DFT results

We ran RPBE on an isolated Ru adatom on Co(0001) covered with 0.25 ML of C (remark: the added element's arrangement is assumed) and found that its minimum adatom–C distance at the TS of the lowest-barrier hop is 1.83 Å, its height h at the TS of the most favorable hop, above the top atom of the clean surface is 0.98 Å, its Bader charge in the transition state (TS) of the easiest hop is 0.19 e and its magnitude of the adatom's Hirshfeld magnetic moment (spin only) at the easiest hop's transition state is 1.00 Bohr magnetons.